First-principles data

Q: What does PBEsol give for Cd substituting for Ti in C15 TiCo2 [Fd-3m] (1 in 8)?
A: The substitutional energy is 1.54 eV.

Task: estimate the SCAN result for the point defect Ta(Fe) in rhombohedral BiFeO3 (1 out of 6) (remark: doubtful: it includes the strain energy of another functional's geometry).
Answer: substitutional energy -2.82 eV